| Formula | Space group | Method | Result |
|---|---|---|---|
| Sn3WTe2S2Se4 | Pm | r2SCAN+rVV10 | volume 26.2 Å³/atom |
| NaZr3O6 | Cm | DFT-r2SCAN | density of states within about 0.2 eV of the Fermi level 0.330 states/eV per atom |